Calculated properties

* Zr3CN2 (P-3m1), (10-10) surface, 5.6 Å film: PBEsol mean distance to the closest neighbouring atom 2.079 angstrom, slab thickness between the outermost nuclei 4.231 angstrom, minimum distance between any two atoms 2.031 angstrom
* HfVSi(100) surface (P4/nmm), 7.2 Å thick layer: r2SCAN mean distance to the closest neighbouring atom 2.556 angstrom, slab thickness between the outermost nuclei 5.571 angstrom, minimum distance between any two atoms 2.498 angstrom
* orthorhombic MnP (Pnma), (001) surface, 11.7 Å film: PBE mean distance to the closest neighbouring atom 2.277 angstrom, slab thickness between the outermost nuclei 10.97 angstrom, minimum distance between any two atoms 2.257 angstrom
* chalcopyrite zinc tin arsenide(110) surface, 6.2 Å thick layer: PBEsol mean distance to the closest neighbouring atom 2.485 angstrom, slab thickness between the outermost nuclei 4.637 angstrom, minimum distance between any two atoms 2.427 angstrom
* boron arsenide (P6_3/mmc), atomically thin sheet, 2-layer slab: rev-vdW-DF2 mean distance to the closest neighbouring atom 1.956 angstrom, vertical distance between the top and bottom atoms 3.713 angstrom, mean interlayer distance 3.710 angstrom
* L11 PtPd(11-20) surface, 8.2 Å thick layer: PBEsol mean distance to the closest neighbouring atom 2.663 angstrom, slab thickness between the outermost nuclei 6.828 angstrom, minimum distance between any two atoms 2.625 angstrom
* WMoGeSi3(010) surface (Amm2), 9.2 Å thick layer: PBE mean distance to the closest neighbouring atom 2.546 angstrom, slab thickness between the outermost nuclei 7.429 angstrom, minimum distance between any two atoms 2.510 angstrom
* Pb2SSe(11-20) surface (R-3m), 6.5 Å thick layer: PBE mean distance to the closest neighbouring atom 2.939 angstrom, slab thickness between the outermost nuclei 4.299 angstrom, minimum distance between any two atoms 2.901 angstrom
* TaNbN2(100) surface (Imm2), 4.4 Å thick layer: PBE mean distance to the closest neighbouring atom 2.110 angstrom, slab thickness between the outermost nuclei 2.821 angstrom, minimum distance between any two atoms 2.049 angstrom
* MgZn3S4(100) surface (Pmn2_1), 5.7 Å thick layer: PBEsol mean distance to the closest neighbouring atom 2.282 angstrom, slab thickness between the outermost nuclei 4.212 angstrom, minimum distance between any two atoms 2.234 angstrom
* face-centered cubic titanium(110) surface, 10.0 Å thick layer: PBEsol mean distance to the closest neighbouring atom 2.770 angstrom, slab thickness between the outermost nuclei 8.340 angstrom, minimum distance between any two atoms 2.728 angstrom
* gallium oxide, film, in (100) orientation,, ~12 Å thick, outermost Ga replaced by In: PBEsol mean distance to the closest neighbouring atom 1.881 angstrom, vertical distance between the top and bottom atoms 10.50 angstrom, substituent–host NN distance in the slab 2.090 angstrom
* CoNi(11-20) surface (P-6m2), 8.6 Å thick layer: PBEsol mean distance to the closest neighbouring atom 2.382 angstrom, slab thickness between the outermost nuclei 7.206 angstrom, minimum distance between any two atoms 2.346 angstrom
* HfTiSi4(010) surface (Amm2), 5.4 Å thick layer: PBEsol mean distance to the closest neighbouring atom 2.506 angstrom, slab thickness between the outermost nuclei 3.865 angstrom, minimum distance between any two atoms 2.379 angstrom
* Pd2GeSi(100) surface (P2_1), 14.8 Å thick layer: PBEsol mean distance to the closest neighbouring atom 2.469 angstrom, slab thickness between the outermost nuclei 13.43 angstrom, minimum distance between any two atoms 2.391 angstrom
* boron nitride (P-6m2), atomically thin sheet, 3-layer slab: rVV10 mean distance to the closest neighbouring atom 1.453 angstrom, vertical distance between the top and bottom atoms 6.664 angstrom, mean interlayer distance 3.332 angstrom
* diiridium phosphide, film, in (111) orientation,, ~10 Å thick, outermost Ir replaced by Rh: PBE mean distance to the closest neighbouring atom 2.400 angstrom, vertical distance between the top and bottom atoms 7.902 angstrom, substituent–host NN distance in the slab 2.404 angstrom
* Mg3ZnS4 (P-6m2), (11-20) surface, 8.4 Å film: PBEsol mean distance to the closest neighbouring atom 2.380 angstrom, slab thickness between the outermost nuclei 6.676 angstrom, minimum distance between any two atoms 2.264 angstrom
* orthorhombic cesium lead bromide(010) surface, 9.1 Å thick layer: PBEsol mean distance to the closest neighbouring atom 2.964 angstrom, slab thickness between the outermost nuclei 7.083 angstrom, minimum distance between any two atoms 2.771 angstrom
* MoPt2-type VPt2 (Immm), (001) surface, 12.6 Å film: PBE mean distance to the closest neighbouring atom 2.700 angstrom, slab thickness between the outermost nuclei 11.07 angstrom, minimum distance between any two atoms 2.687 angstrom
* Ag3Al(100) surface (Pmmn), 4.6 Å thick layer: r2SCAN mean distance to the closest neighbouring atom 2.779 angstrom, slab thickness between the outermost nuclei 2.436 angstrom, minimum distance between any two atoms 2.771 angstrom
* TaNbAsP(010) surface (Imm2), 3.4 Å thick layer: PBE mean distance to the closest neighbouring atom 2.458 angstrom, slab thickness between the outermost nuclei 4.870 angstrom, minimum distance between any two atoms 2.422 angstrom
* rocksalt magnesium oxide(110) surface, 4.5 Å thick layer: PBEsol mean distance to the closest neighbouring atom 2.059 angstrom, slab thickness between the outermost nuclei 2.899 angstrom, minimum distance between any two atoms 2.039 angstrom
* GeSiN2O(010) surface (Cc), 11.4 Å thick layer: PBE mean distance to the closest neighbouring atom 1.697 angstrom, slab thickness between the outermost nuclei 10.07 angstrom, minimum distance between any two atoms 1.623 angstrom
* ScGaAl2N4 (Cm), (010) surface, 6.5 Å film: PBE mean distance to the closest neighbouring atom 1.875 angstrom, slab thickness between the outermost nuclei 5.233 angstrom, minimum distance between any two atoms 1.803 angstrom
* zincblende aluminum phosphide(110) surface, 11.6 Å thick layer: PBEsol mean distance to the closest neighbouring atom 2.343 angstrom, slab thickness between the outermost nuclei 10.05 angstrom, minimum distance between any two atoms 2.321 angstrom
* AlBN2(010) surface (Pmc2_1), 15.0 Å thick layer: PBEsol mean distance to the closest neighbouring atom 1.657 angstrom, slab thickness between the outermost nuclei 13.19 angstrom, minimum distance between any two atoms 1.556 angstrom
* Mo2NiB2 (Immm), (010) surface, 6.7 Å film: LDA mean distance to the closest neighbouring atom 2.016 angstrom, slab thickness between the outermost nuclei 5.903 angstrom, minimum distance between any two atoms 1.709 angstrom
* BiSbTa2Se8, atomically thin sheet: PBEsol mean distance to the closest neighbouring atom 2.617 angstrom, vertical distance between the top and bottom atoms 3.417 angstrom, lattice parameter a 7.069 angstrom, cell length b 13.38 angstrom, average distance from Sb to its 6 nearest neighbors 2.852 angstrom, average distance from Bi to its 6 nearest neighbors 2.905 angstrom
* AlGa7Te4Se4, atomically thin sheet: PBEsol mean distance to the closest neighbouring atom 2.495 angstrom, vertical distance between the top and bottom atoms 4.887 angstrom, lattice parameter a 7.803 angstrom, average distance from Ga to its 4 nearest neighbors 2.542 angstrom, average distance from Al to its 4 nearest neighbors 2.475 angstrom
* rhodium, film, in (111) orientation,, ~11 Å thick, outermost Rh replaced by Au: PBEsol mean distance to the closest neighbouring atom 2.650 angstrom, vertical distance between the top and bottom atoms 9.140 angstrom, substituent–host NN distance in the slab 2.885 angstrom
* Cs2NF, (100) film, about 7 Å thick (on the ordered crystal's own axes), with K for the outermost Cs: PBEsol mean distance to the closest neighbouring atom 2.297 angstrom, vertical distance between the top and bottom atoms 5.220 angstrom, substituent–host NN distance in the slab 2.545 angstrom